First-principles data

[LDA+SOC] UNi4Al (F-43m), biaxially strained by +1% in the (001) plane: density of states within about 0.2 eV of the Fermi energy = 1.299 states/eV per atom, E(ε) − E(0) = 1.846 meV/atom, direction-averaged in-plane stress σip (positive for tension) = 2.249 GPa
[DFT (PBEsol)] Ga4Al3P2As5 (Imm2), 2 GPa: volume = 21 Å³ per atom
[r2SCAN meta-GGA] WFeNi6 (P4/mmm) (remark: doubtful: it includes the strain energy of another functional's geometry): E_f = 0.0 eV atom⁻¹
[vdW-DF-cx] CrNbN2 (Cm): density of states within about 0.4 eV of the Fermi energy = 0.302 states/eV per atom, largest single-site spin moment (m_max) = 2.146 μB
[SevenNet-l3i5 (machine-learned potential)] Ta2MoWSi2C6 (Cm), biaxially strained by +2.4% in the (001) plane: E(ε) − E(0) = 10.93 meV/atom, direction-averaged in-plane stress σip (positive for tension) = 5.712 GPa
[r2SCAN meta-GGA] GeSnSTe (I-4m2): reflectance R at λ = 589 nm = 68.10 %, 589 nm refractive index = 4.371, k (589 nm) = 5.095, 193 nm refractive index = 1.119, k (193 nm) = 1.474
[GFN1-xTB (tight binding)] Ga5NPAs3 (Cm), 8 GPa: volume = 19 Å³ per atom
[DFT (PBEsol)] TaZrAl4 (F-43m): E_f = -0.4 eV atom⁻¹
[HSE06 hybrid DFT] CoPt3 (Pm-3m), [001] axis strained uniaxially by +1%: density of states within about 0.2 eV of the Fermi energy = 0.447 states/eV per atom, spin polarization around the Fermi energy = 11.45 %, largest single-site spin moment (m_max) = 2.425 μB [observed: unstrained CoPt3 (L1_2 ordered, Pm-3m): ordered moment 1.64 μB (for Co, bulk, chemically ordered, polarized neutron scattering)]
[r2SCAN meta-GGA] Li2CaPH (Cmcm): average electron effective mass = 1.04 m_0
[DFT (PBEsol)] TlZnSbBr6 (P312): ρ = 4.831 g/cm³, mean distance to the closest neighbouring atom = 2.703 Å, unit-cell parameter a = 6.971 Å, c-axis lattice parameter = 7.113 Å, average distance from the Zn site to its 6 nearest neighbors = 2.610 Å
[DFT-LDA] Eu2H3Cl (P-3m1), biaxially strained by +0.8% in the (0001) plane: largest single-site spin moment (m_max) = 6.801 μB
[SOGGA] CoPdNi (Imm2): net magnetization = 0.9 μB per atom
[rev-vdW-DF2] Pt2ZrS3Te3 (P3m1): E_f = -0.7 eV atom⁻¹
[DFT (PBEsol)] Cs2PbZn2S4 (C2/m), biaxially strained by +1.6% in the (001) plane: hole conductivity effective mass (directional harmonic mean) = 1.161 m_0, median energy of optical transitions = 4.989 eV, E(ε) − E(0) = 2.477 meV/atom, direction-averaged in-plane stress σip (positive for tension) = 0.987 GPa
[SevenNet-0 (machine-learned potential)] Sr2CdF6 (Cmce): polycrystalline shear modulus in the Voigt-Reuss-Hill approximation = 21.84 GPa, E_VRH = 58.05 GPa, ν_VRH = 0.329, polycrystalline longitudinal sound velocity = 4.318 km/s, polycrystalline shear wave velocity = 2.181 km/s, ΘD (elastic) = 288.1 K